harmonic transition-state theory on RPBE//rev-vdW-DF2 gives the reaction HI* → H* + I* on Ru(0001) precovered with 1.3 dmpd per nm² (1.59 nm² cell, dmpd: 2,4-dimethylpentadienyl) (remark: an adsorbed state may be short-lived; the saddle is mainly another motion than the bond's breaking) a log10 of the forward rate constant in s⁻¹ (200 °C) of 10.7, a log10 of the forward rate constant in s⁻¹ (300 °C) of 11.1 and a log10 of the forward rate constant in s⁻¹ (400 °C) of 11.3.
harmonic transition-state theory on rev-vdW-DF2 gives the Cp_ad → CHCHCHCHCH_ad reaction on the (111) face of Pt (remark: this method missed its lab check on barriers) a log10 of the forward rate constant in s⁻¹ (200 °C) of -1.4, a log10 of the forward rate constant in s⁻¹ (300 °C) of 1.2, a log10 of the forward rate constant in s⁻¹ (400 °C) of 3.0 and a log10 of the backward rate constant in s⁻¹ (300 °C) of 4.0.